r2SCAN meta-GGA gives a monoclinic Fe2Ni3(11-2) slab (C2/m) an E_vac − EF of 4.96 eV.